According to PBE+U, orthorhombic F4FeMg in Cmmm (-1.5% uniaxial strain along [001]) has a cell volume per atom of 12 Å³/atom. According to PBEsol, orthorhombic C4Mg3Ru in Immm has a cell volume per atom of 11 Å³/atom.